First-principles data

Formula	Case	Functional	Shortest bond from adsorbate N to surface Ru [Å]	N-O bond length within the adsorbate [Å]
NO adsorbed on Ru(0001) precovered with 1.3 cod per nm²	1.59 nm² cell, cod: 1,5-cyclooctadiene	rev-vdW-DF2	2.02	1.24